compound & symmetry & system & theory & average displacement of first-nearest-neighbor atoms away from the defect site [angstrom] & largest atomic shift in the host crystal [angstrom] \\
\hline
TiSnS2Se2 & P-3m1 & neutral selenium vacancy (V_Se), 54-atom cell & r²SCAN+D3(BJ) & 0.078 & 0.101 \\